{"compound": "CsCl-type CsBr", "method": "DFT (PBEsol)", "bulk modulus [GPa]": 16, "lab value": "bulk modulus 16.7 GPa"}
{"compound": "tetragonal Li2GeN2", "space_group": "No. 139", "method": "PET-MAD-S 1.6 (machine-learned potential)", "bulk modulus [GPa]": 45}
{"compound": "cubic Co2P", "space_group": "No. 225", "method": "SevenNet-0 (machine-learned potential)", "bulk modulus [GPa]": 202}
{"compound": "cubic Ba3CdO4", "space_group": "No. 221", "method": "DFT (PBEsol)", "bulk modulus [GPa]": 83}